Simulation summary

crystal  space group  case  theory  result
C₆GeSi₅  P3m1  external pressure of 6 GPa  GW (G₀W₀@PBE)  calculated energy gap 2.53 eV
Al₂Ba₃O₈Ti  Cm  ε_biax = +1% in the (001) plane, all other strains zero  PBEsol  average nearest-neighbor distance 1.983 Å; minimum first-shell coordination distance d_min of O 1.765 Å; maximum first-shell O–neighbour separation r_max 2.061 Å